DFT results

tetragonal I₂Mg₄NSb (No. 119) was studied in DFT-LDA, where its calculated band gap Eg equals 0.00 eV.